PET-MAD-S 1.6 (machine-learned potential) predicts that AuCuMg₂F₆ (space group No. 225) (remark: doubtful: the cell and its end members may not have kept one structure) has a ΔE_mix vs. Pm3̄m MgAuF₃ and Pm3̄m MgCuF₃ of 3.238 meV atom⁻¹.